According to DFT-r2SCAN, chalcomenite (CuSeO$_3$·2H$_2$O) has an electron effective mass of 8.30 m_e.

At the r2SCAN+rVV10 level, rhombohedral Y$_2$GeAt$_2$ [R$\bar{3}$m] shows an electron effective mass of 0.40 m_e.